{"formula": "Ba2GeSi2", "sg": "C2/m, #12", "xc": "r²SCAN", "imaginary part of the interband dielectric function at 3 eV": 14, "imaginary part of the interband dielectric function at 5 eV": 7.4}
{"formula": "K4NpPa3Se8", "sg": "R-3m, #166", "xc": "r2SCAN+rVV10", "K 3p orbital occupancy per atom": 6.0, "DOS-weighted average of E − E_VBM over occupied K 3p states [eV]": -15.22, "Pa 6d orbital occupancy per atom": 2.5, "Pa 5f orbital occupancy per atom": 1.8, "DOS-weighted average of E − E_VBM over occupied Pa 5f states [eV]": -0.85, "Np 6d orbital occupancy per atom": 2.0}
{"formula": "PuPd2GeSi", "sg": "I4mm", "xc": "r²SCAN", "(ρλ)_max (worst transport axis) [×10⁻¹⁶ Ω m²]": 16.3}
{"formula": "Mg6TiO8", "sg": "Fm-3m", "xc": "r²SCAN", "B/G": 1.36, "longitudinal wave speed cL [km/s]": 9.06, "shear sound velocity [km/s]": 5.53, "average sound speed v_avg [km/s]": 6.10, "Debye temperature TD [K]": 844, "minimum lattice thermal conductivity κ_min [W/m·K]": 2.4}
{"formula": "cubic double perovskite Ba2CaO6Re", "xc": "r²SCAN", "unscreened Drude ħω_p [eV]": 1.64, "lowest plasmon energy [eV]": 0.95, "extent of the optically clear region above the plasmon energy [eV]": 2.34, "fraction of incident sunlight absorbed by an opaque specimen [%]": 81, "daylight transmittance of a 10 nm film [%]": 96, "mean ε2 over 800–2500 nm (interband only, no Drude term)": 0.17}
{"formula": "BPd2RhSr", "sg": "P4/mmm, #123", "xc": "r²SCAN", "shortest Rh–B distance [Å]": 2.10, "shortest Pd–B distance [Å]": 2.18, "shortest Sr–Pd distance [Å]": 3.03}
{"formula": "Ir3PtSi4Zr2", "sg": "P-4m2, #115", "xc": "r²SCAN", "density of electronic states at εF [per eV per atom]": 0.28}
{"formula": "C15H11AgCl3N5O3", "sg": "P-1, #2", "xc": "HSE06", "calculated bandgap energy [eV]": 2.93}
{"formula": "PtRh2Zn", "sg": "Cm, #8", "xc": "r²SCAN", "mean ε2 over 800–2500 nm (interband only, no Drude term)": 67}
{"formula": "AgBiPd14", "sg": "P4/mmm, #123", "xc": "r²SCAN", "unscreened Drude ħω_p [eV]": 3.59, "minimum Drude plasma frequency over polarization directions [eV]": 3.28, "localized surface plasmon resonance quality factor −ε1/ε2 at 633 nm": 0.63, "fraction of incident sunlight absorbed by an opaque specimen [%]": 30, "daylight transmittance of a 10 nm film [%]": 23, "width of the hyperbolic frequency range [eV]": 0.00}
{"formula": "Sc3Si5", "sg": "P-62m, #189", "xc": "r²SCAN", "volume per atom [Å³/atom]": 16.7}
{"formula": "Br3InMg", "sg": "Pnma, #62", "xc": "HSE06", "calculated bandgap energy [eV]": 2.45}
{"formula": "CeHBr2", "sg": "R3m", "xc": "r2SCAN+rVV10", "DOS-weighted average of E − E_VBM over occupied Br 4p states [eV]": -3.65}
{"formula": "KMnBr4", "sg": "P-1", "xc": "r2SCAN+U+rVV10", "K 3p orbital occupancy per atom": 6.0, "DOS-weighted average of E − E_VBM over occupied K 3p states [eV]": -12.36, "Mn 3d orbital occupancy per atom": 5.1, "DOS-weighted average of E − E_VBM over occupied Mn 3d states [eV]": -3.73, "Br 4p orbital occupancy per atom": 5.5, "DOS-weighted average of E − E_VBM over occupied Br 4p states [eV]": -1.68}
{"formula": "BaCuLaO4", "sg": "I4mm, #107", "xc": "r²SCAN", "elastic modulus c11 [GPa]": 240, "elastic modulus c12 [GPa]": 72.4, "elastic modulus c13 [GPa]": 91.5, "elastic modulus c33 [GPa]": 154, "elastic modulus c44 [GPa]": 64.7, "elastic modulus c66 [GPa]": 70.5}
{"formula": "B4FeIr2Rh2Y2", "sg": "Fmmm, #69", "xc": "r²SCAN", "elastic modulus c44 [GPa]": 112, "elastic modulus c55 [GPa]": 107, "elastic modulus c66 [GPa]": 113}